* ZrSi<sub>2</sub>CGe<sub>2</sub> (space group Imm2), (100) biaxial strain, ε<sub>∥</sub> = +3%, ε<sub>⊥</sub> = 0: DFT-r2SCAN softest optical mode frequency at q = 0 (negative if unstable) 62.10 cm^-1
* SbSO (space group I4/mmm), uniaxially strained by -1% along [110]: HISS softest optical mode frequency at q = 0 (negative if unstable) -135.1 cm^-1